DFT results

Calculations on an In atom (bonded to 6 O; 2.72 Å from the defect) at interstitial H (charge -1; as a hydroxyl; nearest metals Zn at 2.3 Å, Zn at 2.4 Å, Zn at 2.7 Å, In at 2.7 Å and In at 3.0 Å) in non-crystalline In-Zn oxide of metal composition In:Zn = 2:1 with DFT-r2SCAN (remark: not checked against measurements; a learned potential made the glass; it may ionize in a larger cell; metals trap two of the electrons, and in HSE06 such forms are almost never as stable as charge +1; without the cell's charged background, about 0.2 eV higher per unit of positive charge; with the core hole its sign may differ) yield an initial-state ΔBE(In 1s) vs. the In mean in the defect-free film of -0.14 eV and an initial-state In 1s core-level binding energy shift relative to the same atom in the defect-free structure of 0.03 eV.

Calculations on a C atom (in C4HF6; bonded to 2 F and C, and to O of the surface) of reacted hexafluorobutadiene (turned into C4HF6 (with H from the slab, on Hf and O)) on (001)-oriented monoclinic HfO2 after surface hydroxylation (7.6 × 10¹⁴ OH/cm² in bridging sites) (areal coverage of 0.95 per square nanometer) with r2SCAN on r2SCAN+rVV10 geometries (remark: other products may be lower) yield a ground-state Bader charge of C of 1.81 e, a net Bader charge of the core-ionized carbon atom, core-hole charge included of 0.72 e and an increase in the adsorbate's Bader electron population with the core hole (an overestimate of the charge transfer) of 0.75.

Calculations on the band of the Si-O stretch of OH bonded to Si (mixed with the bend of OH bonded to Si; motion of the slab's own bonds; one mode per cell) at the reacting site after the step O-HfCl3* + H → O-HfCl2* + HCl (earlier: HfCl4 binds at O-H and loses Cl as HCl) on alpha-cristobalite SiO2 (101) surface carrying 4.9 × 10¹⁴ single silanols/cm² (1.6 nm² supercell) with r2SCAN+rVV10 (remark: not checked against measurements; the product may have lower forms; less sure, as it couples to atoms that were held) yield an out-of-plane IR intensity per cell of 45 km/mol.

With PBEsol on r2SCAN+rVV10 geometries, we obtain for a substrate-free ZrO2 film with a thickness of 6 cation layers, cut parallel to the (001) plane of the polar Pca21 crystal (polarization axis c, +1.5% applied biaxial strain, 1 OH⁻ bound to the positively poled surface and as many H⁺ to the negatively poled one per 27 Å² cell) (remark: not checked against measurements; rough, as the bare film leaves this phase) a ΔE per surface charge pair added by H2O uptake, vs. the bare slab (negative if favorable) of -0.830 eV.